Computed values

PBE+D3(BJ) predicts that Bi₂Sb₂STeSe₄ (Cm) has an energy of mixing ΔE_mix (reference states: Bi₂Sb₂STe₅ and Bi₂Sb₂SSe₅, both in space group C2/m) of 2.137 meV per atom.